Ti2WNi (space group Fm-3m), Mo substituting for Ti, 1 in 16; GGA-PBEsol; density of states within about 0.4 eV of the Fermi level: 0.690 states/eV per atom
InMg7 (space group Fm-3m, No. 225); optB88-vdW (remark: doubtful); density of states within about 0.4 eV of the Fermi level: 0.425 states/eV per atom
HfIn2Pt4Sc (space group P-6m2, No. 187), Ti on the Hf site, substituted fraction x = 1/4; GGA-PBEsol; density of states within about 0.4 eV of the Fermi level: 0.530 states/eV per atom
K3Ag2F7 (space group Ccce); MS-PBEl; density of states within about 0.4 eV of the Fermi level: 0.249 states/eV per atom
Al2CuSe4 (space group P-42m, No. 111); GGA-PBEsol; density of states within about 0.4 eV of the Fermi level: 0.485 states/eV per atom
Hf2NiSi2 (space group C2/m), neutral Hf vacancy (8-fold site), 30-atom cell; HSE (remark: doubtful: the average over energy may be far from the value at the Fermi level itself, and can even change the other way); density of states within about 0.4 eV of the Fermi level: 0.340 states/eV per atom
ordered TiPtS0.5Se3.5 (space group P3m1, No. 156), Sb on the Se site (site 6 of 7), substituted fraction x = 1/21; r2SCAN+D3(BJ); density of states within about 0.4 eV of the Fermi level: 0.292 states/eV per atom
Co2ScTi (space group P4/mmm, No. 123); r²SCAN (remark: doubtful); density of states within about 0.4 eV of the Fermi level: 0.397 states/eV per atom; spin polarisation near the Fermi level: 58.07 %; largest spin moment on one atom: 1.247 μB
Au2Sn2Zn3 (space group P6_3/mmc, No. 194); r2SCAN+SOC; density of states within about 0.4 eV of the Fermi level: 0.306 states/eV per atom
C2Ge3 (space group I-4m2, No. 119), In on the Ge site (site 1 of 4), 8.33% In-doped; r²SCAN; density of states within about 0.4 eV of the Fermi level: 0.081 states/eV per atom
Co5Fe3Pd2 (space group P3m1, No. 156), Cu on the Fe site (site 2 of 3), 16.7% Cu-doped; GGA-PBEsol; density of states within about 0.4 eV of the Fermi level: 1.220 states/eV per atom; spin polarisation near the Fermi level: -45.26 %; net spin moment of the cell: 30.41 μB; largest spin moment on one atom: 2.667 μB
Ag8Ca3Ga (space group Cm, No. 8); r²SCAN; density of states within about 0.4 eV of the Fermi level: 0.412 states/eV per atom
AlMoNTi (space group P-3m1, No. 164), neutral Mo vacancy, 32 atoms per supercell; HSE; density of states within about 0.4 eV of the Fermi level: 0.282 states/eV per atom
CaAu10Cu2 (space group P-1), neutral N interstitial, 26-atom cell; HSE; density of states within about 0.4 eV of the Fermi level: 0.242 states/eV per atom
Cu4IrTa (space group F-43m, No. 216), neutral Ta-on-Ir antisite defect, 24 atoms per supercell; optB88-vdW; density of states within about 0.4 eV of the Fermi level: 0.631 states/eV per atom
C3Mo6N5Nb2 (space group P3m1, No. 156); r²SCAN; density of states within about 0.4 eV of the Fermi level: 0.314 states/eV per atom
B2GeMg2Rh5 (space group P4/mbm, No. 127); r2SCAN+SOC; density of states within about 0.4 eV of the Fermi level: 0.211 states/eV per atom
V6FeIr (space group Pm-3), Mn substituting for Fe, 1 in 4; r2SCAN-L; density of states within about 0.4 eV of the Fermi level: 0.804 states/eV per atom
Sn4Ti7 (space group R-3m, No. 166); LDA; density of states within about 0.4 eV of the Fermi level: 1.082 states/eV per atom
Ca2PdPt3Si4 (space group C222, No. 21); SG4; density of states within about 0.4 eV of the Fermi level: 0.428 states/eV per atom
InPt4 (space group C2/c, No. 15), Zn on the In site, substituted fraction x = 1/6; BEEF-vdW; density of states within about 0.4 eV of the Fermi level: 0.698 states/eV per atom
Ca2La3Sn3 (space group P6_3/mcm, No. 193), neutral H interstitial, 32 atoms per supercell; r2SCAN+rVV10; density of states within about 0.4 eV of the Fermi level: 0.393 states/eV per atom
Pt3Ti2Zn (space group C2/m, No. 12); WC; density of states within about 0.4 eV of the Fermi level: 0.679 states/eV per atom; spin polarisation near the Fermi level: 0.58 %; largest spin moment on one atom: 0.467 μB
chi-Co3W, Al on the W site, substituted fraction x = 1/6; HSE12s (remark: doubtful: the cell isn't fully relaxed); density of states within about 0.4 eV of the Fermi level: 0.300 states/eV per atom; spin polarisation near the Fermi level: -3.78 %; net spin moment of the cell: 41.3 μB; largest spin moment on one atom: 2.535 μB
InTe (indium(II) telluride) (space group Fm-3m, No. 225), Cu on the In site, substituted fraction x = 1/16; GGA-PBEsol; density of states within about 0.4 eV of the Fermi level: 0.394 states/eV per atom
C4SiTa2Ti (space group P3m1, No. 156); r²SCAN; density of states within about 0.4 eV of the Fermi level: 0.373 states/eV per atom
CsCuF3 (space group I4/mcm); LDA; density of states within about 0.4 eV of the Fermi level: 0.219 states/eV per atom
C7Hf2Ta2V3 (space group R3m, No. 160), N on the C site (site 5 of 7), 14.3% N-doped; optB86b-vdW; density of states within about 0.4 eV of the Fermi level: 0.387 states/eV per atom
rhombohedral Bi (space group R-3m), Sn substituting for Bi, 1 in 32; GGA-PBEsol (remark: doubtful); density of states within about 0.4 eV of the Fermi level: 0.316 states/eV per atom
NbRu6Ta2Ti3 (space group P4mm, No. 99); LDA; density of states within about 0.4 eV of the Fermi level: 1.087 states/eV per atom
MnPt4Zn3 (space group Pmmm, No. 47); HISS; density of states within about 0.4 eV of the Fermi level: 0.171 states/eV per atom; spin polarisation near the Fermi level: -6.57 %; largest spin moment on one atom: 4.463 μB
Chevrel-phase Mo6S8Tl, Cl on the S site (3-fold site), substituted fraction x = 1/16; GGA-PBEsol; density of states within about 0.4 eV of the Fermi level: 0.573 states/eV per atom